First-principles data

CuMn2Se4 (I41/amd) | PBEsol | density of states within about 0.4 eV of the Fermi level: 0.645 states/eV per atom | spin polarisation near the Fermi level: -36.40 % | largest spin moment on one atom: 2.561 μB
Nb$_5$Mo$_7$Pt$_2$Al$_2$ intermetallic (Pm, #6) | r2SCAN+SOC | density of states within about 0.4 eV of the Fermi level: 0.864 states/eV per atom
Hf2Ti3N4 (P-3m1), C substituting for N (site 2 of 2), 1 in 16 | HSE12 | density of states within about 0.4 eV of the Fermi level: 0.278 states/eV per atom
tantalum bismuth oxide (TaBi$_6$O$_{12}$) (R-3, #148), neutral Bi self-interstitial, 38-atom cell | HSE06 | density of states within about 0.4 eV of the Fermi level: 0.096 states/eV per atom
yttrium aluminum oxide (Y$_3$AlO) (R-3m, #166), Sn replacing Al, 1 in 7 | PBEsol | density of states within about 0.4 eV of the Fermi level: 0.605 states/eV per atom
lanthanum iridium copper phosphide (La$_2$Ir$_3$CuP$_4$) (P-4m2, #115) | rVV10 | density of states within about 0.4 eV of the Fermi level: 0.430 states/eV per atom
Ge$_2$SbS$_3$ (P-1, #2), neutral missing Ge atom (3-fold site), 36-atom cell | HISS | density of states within about 0.4 eV of the Fermi level: 0.150 states/eV per atom
Pd$_9$NiIn$_2$ intermetallic (P4/mmm, #123), Fe replacing Pd (site 3 of 4), 1 in 18 | r2SCAN | density of states within about 0.4 eV of the Fermi level: 0.820 states/eV per atom | largest spin moment on one atom: 3.325 μB
V$_7$Ru intermetallic (Im-3m, #229), neutral missing vanadium atom (next to 2 Ru and 6 V), 32-atom cell | r2SCAN+SOC | density of states within about 0.4 eV of the Fermi level: 1.220 states/eV per atom
2H-NbSe$_2$, Cr replacing Nb, 1 in 8 | r2SCAN (remark: doubtful: the cells may be in different spin or electronic states, so their differences needn't come from the stated change) | density of states within about 0.4 eV of the Fermi level: 0.331 states/eV per atom | spin polarisation near the Fermi level: -41.11 % | net spin moment of the cell: 6.238 μB
RuCo$_3$CuAl$_3$ intermetallic (P4mm, #99) | r2SCAN+rVV10 | density of states within about 0.4 eV of the Fermi level: 0.560 states/eV per atom | spin polarisation near the Fermi level: -38.64 % | largest spin moment on one atom: 2.006 μB
palladium platinum germanide (PdPtGe) (I-4m2, #119), Co replacing Pt, 25% Co | BLYP | density of states within about 0.4 eV of the Fermi level: 0.399 states/eV per atom
tantalum silicide (Ta$_5$Si$_3$) (Fmmm, #69), Pt replacing Ta (site 1 of 3), 1 in 20 | HSE06 | density of states within about 0.4 eV of the Fermi level: 0.329 states/eV per atom
Y$_6$PtIn$_2$ intermetallic (P-62m, #189), Al replacing In, 1 in 6 | r2SCAN | density of states within about 0.4 eV of the Fermi level: 1.236 states/eV per atom
Ag$_2$Cu$_3$Al$_8$ intermetallic (Cmmm, #65), neutral missing Al atom (11-fold site), 26-atom cell | PBEsol | density of states within about 0.4 eV of the Fermi level: 0.279 states/eV per atom
zirconium zinc nitride (Zr$_3$Zn$_3$N) (Fd-3m, #227) | vdW-DF | density of states within about 0.4 eV of the Fermi level: 0.660 states/eV per atom
antiperovskite Sc$_3$InN, O replacing N, 1 in 8 | HSE06 | density of states within about 0.4 eV of the Fermi level: 0.417 states/eV per atom
Sc$_4$VRu$_5$ intermetallic (P4/mmm, #123), neutral Sc-on-Ru antisite (site 2 of 3), 40-atom cell | r2SCAN | density of states within about 0.4 eV of the Fermi level: 0.652 states/eV per atom
tantalum silicide (TaSi$_2$) (P3$_2$12, #153), Na replacing Ta, 1 in 9 | PBEsol | density of states within about 0.4 eV of the Fermi level: 0.285 states/eV per atom
MgPt$_6$Bi intermetallic (P4/mmm, #123) | BEEF-vdW | density of states within about 0.4 eV of the Fermi level: 0.541 states/eV per atom
NiAgIn$_4$ intermetallic (P4/mmm, #123), neutral missing In atom, 24-atom cell | HSE03 | density of states within about 0.4 eV of the Fermi level: 0.360 states/eV per atom
IrRh$_2$Zn intermetallic (I-4m2, #119) | r2SCAN+SOC | density of states within about 0.4 eV of the Fermi level: 0.756 states/eV per atom
calcium platinum palladium germanide (Ca$_2$Pt$_3$PdGe$_4$) (P-4m2, #115) | AM05 | density of states within about 0.4 eV of the Fermi level: 0.458 states/eV per atom
HfSc3Ge4Sb4 (I4mm) | PBEsol (remark: doubtful) | density of states within about 0.4 eV of the Fermi level: 0.548 states/eV per atom